First-principles data

* NaHg2GaS4 (I-42m): DFT (PBEsol) formation enthalpy -0.59 eV per atom